Calculated properties

formula  space group  system  functional  remark  defect formation energy [eV]
YTi2Fe9  R-3m, no. 166  neutral V_Fe center (6-fold site), 36-atom cell, from the pure elements  r²SCAN  doubtful: a label or description may not fit the structure that was computed  2.10